Q: What does DFT-r2SCAN give for witherite (barium carbonate) in Pnma, #62?
A: The low-frequency dielectric constant is 7.4.
When it is measured, the static permittivity is 8.53 (291 K, at 200 kHz).

Task: estimate the r2SCAN+rVV10 result for Be1 N2 Th1 in I$\bar{4}$2d, #122.
Answer: low-frequency dielectric constant 38.1

Task: estimate the DFT-r2SCAN result for rhombohedral calcium monouranate.
Answer: low-frequency dielectric constant 18.1

Task: estimate the r2SCAN+rVV10 result for As9 Sb3 Sn2 Tc6 in C2, #5.
Answer: low-frequency dielectric constant 38.3

Q: What does DFT-HSE06 give for Bi1 Cs1 F6 K2 in Pmmm, #47?
A: The low-frequency dielectric constant is 24.3.

Task: estimate the r2SCAN+rVV10 result for BiSeI in P21/m.
Answer: low-frequency dielectric constant 30.3

Task: estimate the r2SCAN+rVV10 result for Na3AlF6 in R-3.
Answer: low-frequency dielectric constant 4.2
As measured, Na3AlF6 (cryolite, P21/c) has a static permittivity of 8.1.

Q: What does r2SCAN+rVV10 give for cadmium diphosphide in Pna2$_1$, #33?
A: The low-frequency dielectric constant is 10.5.